## SnNbF6 (C2/m)
r²SCAN+rVV10 results
volume: 14 Å³/atom

## Cd3Cr9TeS15 (Pm)
hybrid DFT (HSE06) results
volume: 20 Å³/atom